[r2SCAN] VNbSiGe in Pmm2: ΔHf = -0.23 eV per atom
[r²SCAN+rVV10] Ti2PtS2Se4 in P3m1: ΔHf = -1.07 eV per atom